Calculated properties

Eliashberg theory (on r2SCAN's linear response, with PBEsol's spin-orbit correction) run on CoTe2 (P-3m1) finished: product λ⟨ω²⟩ of EPC constant and mean square phonon frequency in r2SCAN, with any SOC correction = 120 meV², r2SCAN logarithmically averaged phonon energy ħω_log, with the spin-orbit coupling correction if any = 11.1 meV
Eliashberg theory (on r2SCAN's linear response, with PBEsol's spin-orbit correction) run on TaTi4N4 (I4/m, No. 87) finished: product λ⟨ω²⟩ of EPC constant and mean square phonon frequency in r2SCAN, with any SOC correction = 917 meV², r2SCAN logarithmically averaged phonon energy ħω_log, with the spin-orbit coupling correction if any = 33.6 meV
DFT (r2SCAN) run on beta1-AlCu3 (Fm-3m, No. 225) finished: product λ⟨ω²⟩ of EPC constant and mean square phonon frequency in r2SCAN, with any SOC correction = 112 meV², r2SCAN logarithmically averaged phonon energy ħω_log, with the spin-orbit coupling correction if any = 12.3 meV